Computed values

| formula | space group | case | theory | result | measured |
|---|---|---|---|---|---|
| Ga2O3 | - | (100) film, about 12 Å thick, with In for the outermost Ga | HSE06+D3(BJ) | E_vac − E_CBM 3.99 eV | - |
| yttrium tantalate (YTaO₄) | P2₁, #4 | - | DFT-PBE | a 5.194 Å; unit cell dimension b 5.214 Å; lattice parameter c 5.422 Å; volumetric mass density 7.621 g/cc; mean nearest-neighbor separation 2.040 Å; β (conventional cell) 97.80 degrees | YTaO4 (phase not stated): density 7.5 g/cm³ (Nb-activated phosphor) |
| TaW₂N₃ | P6̄m2, #187 | neutral missing Ta atom (VTa), 24-atom simulation cell, with respect to the elemental phases | DFT-PBE | defect formation energy 0.01 eV | - |
| α-tin monosulfide | Pnma, #62 | 2D sheet, 1 layer thick | rVV10 | heat of formation -0.47 eV/atom | - |
| PdTeSe | P3m1, #156 | substitutional S on the Se site (SSe), 1 in every 9 substituted | DFT-PBE | a 3.946 Å; lattice parameter c 4.996 Å; doped-site bond distance d_avg, averaged over the 3 nearest neighbours 2.501 Å; relative variation of the volume per atom -0.662 % | - |
| Nb₂W₃Mo₂ | R3m, #160 | neutral missing W atom (VW) (next to 4 Mo, 4 Nb and 6 W), simulation box of 28 atoms | DFT-PBEsol | electronic DOS in a window of about ±0.4 eV centered on the Fermi energy 0.602 states/eV per atom | - |
| KNaBr₂F₈ | I422, #97 | neutral missing Br atom (VBr), simulation box of 24 atoms | DFT-PBE | average outward breathing displacement of the defect's nearest neighbours 0.922 Å; largest displacement of a host atom 1.898 Å | - |
| Al2H3P3O9 | P63/m | F substituting for O (2-fold site), 1 in 18 | HSE06@PBE | calculated electronic gap between occupied and empty levels 2.887 eV; net μ_spin per cell 1 μB; maximum local spin moment 0.256 μB | - |
| TaSn3Se8 | C2/m | sheet, 1 layer | DFT (LDA) | calculated energy band gap 0.00 eV | - |
| A15 tantalum(001) slab | - | 8.5 Å thick layer | DFT-PBEsol | work function 3.79 eV | Ta (Im-3m): work function 4.15 eV (single crystal, (001) face) |
| InGa₃S₄ | P3m1, #156 | - | HSEsol | calculated largest Eg near the Fermi energy 2.049 eV; calculated electronic gap between occupied and empty levels 2.049 eV | - |
| In₃Al₂BN₆ | P31m, #157 | - | TPSS | V/N 12.2 A^3/atom | - |